Q: What does DFT-LDA give for PdAu (P4/nmm)?
A: The mean Fermi velocity is 3.820 10⁵ m/s.

Q: What does DFT (PBE) give for L10 CuNi?
A: The mean Fermi velocity is 2.733 10⁵ m/s.

Q: What does DFT-LDA give for rhombohedral Al3Ir (No. 166) (remark: doubtful)?
A: The mean Fermi velocity is 6.335 10⁵ m/s.

Q: What does r2SCAN meta-GGA give for cubic Au3Cu (No. 221)?
A: The mean Fermi velocity is 9.680 10⁵ m/s.